amorphous InGaZnO₄ cooled from the melt at 270 K/ps, In atom (neighbours O at 2.09, 2.11, 2.13, 2.15 and 2.25 Å; nearest metal Ga at 2.97 Å; 2.03 Å from the defect) at an O vacancy (charge +1; the missing O was bonded to 2 In and 1 Ga; nearest metals Ga at 1.8 Å, In at 2.0 Å, In at 2.5 Å, Ga at 3.5 Å and In at 3.5 Å) | DFT (r2SCAN) (remark: not checked against measurements; a learned potential made the glass; this method's Ga and In couplings were 30 to 70% too small in two measured radicals; the isotropic part lacks core polarization; this form is never the stable one in HSE06) | isotropic ¹¹⁵In hyperfine coupling 384 MHz | principal ¹¹⁵In hyperfine value (smallest in size) 361 MHz | principal ¹¹⁵In hyperfine value (middle in size) 363 MHz | principal ¹¹⁵In hyperfine value (largest in size) 429 MHz
diamond cubic Si in Fd-3m, Y on Si's site, charge +1, Y relaxed off the site, no free-carrier scattering, 1e20 defects/cm³ | HSE06 (partly with r²SCAN force constants) + T-matrix and Boltzmann transport (remark: the same calculation in r2SCAN missed its lab check on dopants that give free carriers; rough, as its electronic state depends on the k-points) | mean phonon-defect scattering rate (1 THz) 0.65 ns⁻¹ | mean phonon-defect scattering rate (1.5 THz) 8.4 ns⁻¹ | mean phonon-defect scattering rate (2 THz) 230 ns⁻¹ | mean phonon-defect scattering rate (3 THz) 110 ns⁻¹ | mean phonon-defect scattering rate (4 THz) 200 ns⁻¹ | mean phonon-defect scattering rate (6 THz) 170 ns⁻¹
carbon in Fd-3m, nitrogen–vacancy centre (V(C)–N(C)), ground-state configuration along the migration path | DFT (PBEsol) (remark: the same calculation in r2SCAN missed its lab check) | lowest principal value of the elastic dipole (positive if it expands the crystal) (charge 0) -11.5 eV | middle principal value of the elastic dipole (positive if it expands the crystal) (charge 0) -0.9 eV | highest principal value of the elastic dipole (positive if it expands the crystal) (charge 0) 9.3 eV
hydrogen interstitial (H_i) in amorphous In-Ga oxide with In:Ga = 1:5, 180-atom supercell, sample 1, EF at the CBM, referenced to ½H₂ | HSE06 (relaxed in HSE06) (remark: a learned potential made the glass; not checked against measurements) | formation energy at the most stable site (charge +1) -0.44 eV | formation energy at the most stable site (charge -1, counting only the hydride at -1) 0.49 eV
amorphous SiO₂ slab with an areal density of 4.1 OH per nm², etch step (*O)3SiF + H(g) → (*O)2SiF• + *OH (H• breaking the Si-O back bond, from the O side), reactant-state bonds at one Si centre: r(Si–F) = 1.58 Å, r(Si–O) = 1.60/1.61/1.63 Å, cell area = 1.45 nm² | transition-state theory on ωB97M-V//r²SCAN+rVV10 with a CCSD(T) cluster correction (remark: this method missed its lab check on barriers; one patch of a glass that a learned potential made; one site of one small amorphous model; semilocal DFT tends to lower or remove radicals' barriers; the reference surface relaxed to a lower form; the surface is metastable, as it has a lower form) | log10 of the rate of crossing the barrier in s⁻¹ (from the gas at 1 Torr, per free site, 25 °C) -25.7 | log10 of the rate of crossing the barrier in s⁻¹ (from the gas at 1 Torr, per free site, 250 °C) -12.4 | log10 of the rate of crossing the barrier in s⁻¹ (from the gas at 1 Torr, per free site, 600 °C) -5.3
interstitial oxygen in amorphous indium gallium zinc oxide (In:Ga:Zn = 10:1:1), at a site where it rests at charge 0 as a peroxide ion, with O bonded to In at 2.12 Å, Ga at 2.15 Å, and O bonded to In at 2.17 Å, In at 2.18 Å, Fermi level at the conduction band minimum, against ½O2 | hybrid DFT (HSE06) (remark: a learned potential made the glass; not checked against measurements, and a related check on crystals missed; one site in one model) | formation energy (charge 0) 0.79 eV | formation energy (charge -2) -0.46 eV
clean Mo(110) surface, N atom (in C2H6N; bonded to 2 C, and to 2 Mo of the surface) of the adsorbed product of the step SiMe3(NMe2) → SiMe3* + NMe2*, adsorption density 0.89 nm⁻² | PBEsol ΔSCF on r²SCAN+rVV10 geometries (remark: not checked against measurements; the product may have lower forms) | core-level N 1s binding-energy shift (relative to N bonded to 2 C and Si in gaseous SiMe3(NMe2), after adding the adsorbate-free surface's work function) -0.51 eV
amorphous In-Ga-Zn-O (In:Ga:Zn = 2:3:1), O atom (bonded to 2 In, 1 Ga and 1 Zn; 3.21 Å from the defect) at an O vacancy holding one H (charge -1; as H on metal; the missing O was bonded to 1 In and 2 Ga; nearest metals Ga at 2.0 Å, In at 2.1 Å, Ga at 2.2 Å, Ga at 2.6 Å and Ga at 3.4 Å) | DFT (r2SCAN) (remark: such values missed their lab check; a learned potential made the glass; it may ionize in a larger cell; metals trap two of the electrons, and in HSE06 such forms are almost never as stable as charge +1) | quadrupole coupling C_Q of ¹⁷O -3.42 MHz | field-gradient asymmetry η 0.52
the reaction SiH* → H* + Si* on Ru(0001) | harmonic transition-state theory on RPBE//rev-vdW-DF2 | log10 of the forward rate constant in s⁻¹ (200 °C) 11.5 | log10 of the forward rate constant in s⁻¹ (300 °C) 11.8 | log10 of the forward rate constant in s⁻¹ (400 °C) 12.0 | log10 of the backward rate constant in s⁻¹ (300 °C, per site at unit coverages) 10.9
bare W(110), reaction MoOCl4 → MoOCl3* + Cl* at a full inhibitor layer of trimethoxy(propyl)silane (bound by Si(nPr)(OMe)3 → SiC5H13O2* + CH2O* + ½ H2; 2.0 per nm²), 1.48 nm² cell | r²SCAN+rVV10 (remark: not checked against measurements; the inhibitors move aside, over an unknown barrier) | transition-state energy (relative to the separated reactants) -2.40 eV
monoclinic hafnium oxide, Au incorporated on the Hf sublattice (Au(Hf)), charge state -1 | DFT (r2SCAN) (remark: such values missed their lab check, which had only other elements) | initial-state Hf 4f binding-energy shift from the perfect crystal (one atom 4.0 Å from the defect's centre) -0.56 eV
substitutional N at the O site in a-InGaZnO with In:Ga:Zn = 2:1:2, O site coordinated by one Ga (1.94 Å), two Zn (1.98, 1.99 Å) and one In (2.22 Å) in the pristine host, Fermi level at CBM, relative to ½N₂ and ½O₂ | DD-PBE0 (remark: a learned potential made the glass; not checked against measurements, and a related check on crystals missed; one site in one model; includes a lasting rearrangement of the glass) | formation energy (charge +1) 5.81 eV